Computed values

Within MGGAC, PtNb5 (Cmmm) is found to have an average DOS within approximately ±0.4 eV of the Fermi level of 0.847 states/eV per atom. Within DFT-HSE06, RhRb3H6 (Fm-3m) is found to have a calculated smallest direct gap of 4.532 eV. A neutral Al monovacancy (V_Al) (site 1 of 2) in AlSeO4F (P-1) (28-atom cell) was studied in DFT-PBEsol, where its total magnetization of the cell equals 3 μB and its maximum local spin moment equals 0.526 μB. Within HISS, the (11-20) surface of BaVAsO6 (P312) (10.0 Å film) is found to have a VBM depth below vacuum of 9.1 eV. Within DFT (LDA), Zn2In3AlO8 (R-3m) is found to have a calculated width of the largest electronic gap close to EF of 1.641 eV and a calculated HOMO-LUMO energy gap ΔEHL of 1.641 eV. Within DFT-r2SCAN, a B atom occupying a C lattice site (B_C) in CoHgC4N4S4 (I-4) (12.5% B) is found to have a lattice constant a of 11.07 Å, a unit-cell parameter c of 4.645 Å, an avg. dopant–NN distance of 1.296 Å and a change in cell volume per atom of 0.815 %. A Co atom occupying a Pd lattice site (Co_Pd) in Pd12W (Im-3) (1 in 24) was studied in DFT-r2SCAN, where its substitutional energy equals 0.2 eV. Within SevenNet-l3i5 (machine-learned potential), Cs2TeO2F4(010) surface (C2/m) (12.5 Å film) is found to have a surface formation energy of 0.2 J m⁻².